Calculated properties

| Crystal | Symmetry | System | Method | Remark | Result |
|---|---|---|---|---|---|
| CoNaOTe(11-20) slab | R3m | 6.5 Å slab | GGA-PBEsol | doubtful: the gap is so narrow that the bands may be crossed or inverted | computed energy band gap 0.1 eV |
| BaSrHf2O6 | I-42m | (100) surface, 5.8 Å film | GGA-PBEsol | - | ionization potential 5.0 eV |
| MoNbN2 | P-6m2 | - | GGA-PBEsol | - | formation energy from the elements -0.8 eV per atom |
| Zn2MgTe3 | P3m1 | V_Te[0] center (next to 1 Mg and 3 Zn), simulation box of 24 atoms | GGA-PBEsol | - | computed width of the largest electronic gap close to E_F 1.324 eV; computed HOMO-LUMO energy gap ΔE_HL 1.324 eV |